Simulation summary

r²SCAN ΔSCF on r²SCAN+rVV10 geometries gives a Cl atom (bonded to Hf of the surface) of reacted SiMe3Cl (split into C3H9Si (on O) and Cl (on Hf)) on bare amorphous HfO2 (coverage 0.84 per nm²) (remark: not checked against measurements; one small patch, and a learned potential made the glass; other products may be lower) a Cl 2p3/2 core-electron binding energy (CEBE) shift referenced to Cl attached to Si in an isolated Si(CH3)3Cl molecule of -1.75 eV, an initial-state part of the Cl 2p3/2 shift (relative to Cl bonded to Si in gaseous SiMe3Cl) of -0.29 eV and a final-state (screening) part of the Cl 2p3/2 shift (relative to Cl bonded to Si in gaseous SiMe3Cl) of -1.46 eV.